PtNiF2 (R-3m), (11-20) surface, 7.0 Å film; PBEsol+SOC (remark: doubtful: a missing or small moment may come from starting with too little spin, or none); mean density of states in a window of roughly ±0.2 eV centred on EF: 0.984 states/eV per atom
VFePtPd (I-4m2), (100) surface, 3.8 Å film; DFT-PBEsol (remark: doubtful); mean density of states in a window of roughly ±0.2 eV centred on EF: 1.300 states/eV per atom; DOS spin polarization near EF: -44.81 %; largest local magnetic moment (spin contribution): 2.825 μB
Ag3Sn (P6_3/mmc, #194); WC; mean density of states in a window of roughly ±0.2 eV centred on EF: 0.260 states/eV per atom
La2ZnGa2 (C2/m); DFT-PBEsol; mean density of states in a window of roughly ±0.2 eV centred on EF: 0.689 states/eV per atom; Voigt–Reuss–Hill shear modulus: 28.84 GPa; Hill Young's modulus EH: 74.47 GPa; ν_VRH: 0.291; polycrystalline longitudinal elastic wave velocity vl: 3.788 km/s; S-wave velocity of the polycrystalline material: 2.056 km/s
HfPdZn4 (P4/mmm, #123); DFT-PBEsol; mean density of states in a window of roughly ±0.2 eV centred on EF: 0.450 states/eV per atom
Ba3As(11-20) surface (R-3m, #166), 9.2 Å film; DFT (r2SCAN); mean density of states in a window of roughly ±0.2 eV centred on EF: 1.052 states/eV per atom
chromium tetraboride (CrB4) (Pnnm, #58), (001) facet, 4.2 Å film; r²SCAN+rVV10; mean density of states in a window of roughly ±0.2 eV centred on EF: 0.218 states/eV per atom; DOS spin polarization near EF: -16.64 %; largest local magnetic moment (spin contribution): 1.775 μB
CrIr2Rh (I-4m2, #119); hybrid DFT (HSE06); mean density of states in a window of roughly ±0.2 eV centred on EF: 0.608 states/eV per atom; DOS spin polarization near EF: 26.26 %; largest local magnetic moment (spin contribution): 3.205 μB
Ni5Al3(100) surface (Pbam, #55), 4.9 Å film; DFT (r2SCAN); mean density of states in a window of roughly ±0.2 eV centred on EF: 0.769 states/eV per atom
IrPt3Sb8(0001) surface (R-3, #148), 11.2 Å film; hybrid DFT (HSE06) (remark: doubtful); mean density of states in a window of roughly ±0.2 eV centred on EF: 0.351 states/eV per atom
LaPdGa2Si (Imm2), (100) surface, 4.2 Å film; r²SCAN+SOC; mean density of states in a window of roughly ±0.2 eV centred on EF: 0.508 states/eV per atom
CaIn2Ir4Sn4, film with its surfaces parallel to the (001) planes, about 14 Å thick (on the ordered crystal's own axes), with Ge for the outermost Sn; MS-B86bl; mean density of states in a window of roughly ±0.2 eV centred on EF: 0.443 states/eV per atom
Hf2CN(110) surface (P4/nmm, #129), 9.1 Å film; hybrid DFT (HSE06); mean density of states in a window of roughly ±0.2 eV centred on EF: 0.117 states/eV per atom
InVSe2(11-20) surface (P-6m2, #187), 6.6 Å film; HISS; mean density of states in a window of roughly ±0.2 eV centred on EF: 0.223 states/eV per atom
LaPdCd(10-10) surface (P-62m, #189), 13.2 Å film; vdW-DF-cx; mean density of states in a window of roughly ±0.2 eV centred on EF: 0.804 states/eV per atom
YbPt2B(11-20) surface (P6_222, #180), 8.9 Å film; HISS; mean density of states in a window of roughly ±0.2 eV centred on EF: 0.265 states/eV per atom
ZrRhAs(10-10) surface (P-62m, #189), 22.9 Å film; DFT (r2SCAN) (remark: doubtful: the cell's symmetry or starting geometry may have kept it from a lower structure); mean density of states in a window of roughly ±0.2 eV centred on EF: 0.450 states/eV per atom
WIrRh(010) surface (P2_1/m, #11), 10.8 Å film; DFT-PBEsol; mean density of states in a window of roughly ±0.2 eV centred on EF: 1.035 states/eV per atom
BaCuGe3, film with its surfaces parallel to the (100) planes, about 9 Å thick (on the ordered crystal's own axes), with Au for the outermost Cu; DFT (r2SCAN) (remark: doubtful); mean density of states in a window of roughly ±0.2 eV centred on EF: 0.257 states/eV per atom
NbW4Mo(010) surface (Amm2, #38), 9.5 Å film; hybrid DFT (HSE06) (remark: doubtful: the cells may differ in a second way, such as a distortion that only some of them made, so their differences needn't come from the stated change); mean density of states in a window of roughly ±0.2 eV centred on EF: 0.641 states/eV per atom
CaIrSn, (100) film, about 11 Å thick (on the ordered crystal's own axes), with Mg for the outermost Ca; rMS-RPBEl; mean density of states in a window of roughly ±0.2 eV centred on EF: 0.611 states/eV per atom
La3IrPd2Sn3 (P-62m, #189); DFT-PBEsol; mean density of states in a window of roughly ±0.2 eV centred on EF: 0.432 states/eV per atom; Voigt–Reuss–Hill shear modulus: 47.02 GPa; Hill Young's modulus EH: 122.1 GPa; c11: 153.6 GPa; c12: 59.92 GPa; c13: 80.21 GPa
NbW2Mo (Immm), (010) surface, 9.0 Å film; HISS; mean density of states in a window of roughly ±0.2 eV centred on EF: 0.518 states/eV per atom
Mg4In3 (P63/m), (0001) surface, 5.3 Å film; HISS; mean density of states in a window of roughly ±0.2 eV centred on EF: 0.481 states/eV per atom
Ta2VFe(110) surface (P4/mmm, #123), 8.7 Å film; DFT-PBEsol; mean density of states in a window of roughly ±0.2 eV centred on EF: 1.094 states/eV per atom; DOS spin polarization near EF: 11.60 %; largest local magnetic moment (spin contribution): 0.577 μB
PbCdSnTe3(100) surface (Imm2, #44), 6.6 Å film; DFT (r2SCAN) (remark: doubtful); mean density of states in a window of roughly ±0.2 eV centred on EF: 0.280 states/eV per atom
Ca3CuIn3Si2 (P-62m), (10-10) surface, 6.2 Å film; DFT (r2SCAN); mean density of states in a window of roughly ±0.2 eV centred on EF: 0.789 states/eV per atom
IrRh2In4, (10-11) film, about 8 Å thick (on the ordered crystal's own axes), with Al for the outermost In; hybrid DFT (HSE06); mean density of states in a window of roughly ±0.2 eV centred on EF: 0.373 states/eV per atom
CaCuAl, film with its surfaces parallel to the (100) planes, about 14 Å thick (on the ordered crystal's own axes), with Ag for the outermost Cu; hybrid DFT (HSE06); mean density of states in a window of roughly ±0.2 eV centred on EF: 0.357 states/eV per atom
Ba2Pt4InSn (P-3m1), (10-10) surface, 8.0 Å film; DFT-PBEsol (remark: doubtful); mean density of states in a window of roughly ±0.2 eV centred on EF: 0.395 states/eV per atom
Y3Sb2S (P-3m1, #164); DFT-PBEsol; mean density of states in a window of roughly ±0.2 eV centred on EF: 0.287 states/eV per atom
CeRuSn (C2/m), (001) surface, 19.2 Å film; MGGAC (remark: doubtful: the average over energy may be far from the value at the Fermi level itself, and can even change the other way); mean density of states in a window of roughly ±0.2 eV centred on EF: 0.802 states/eV per atom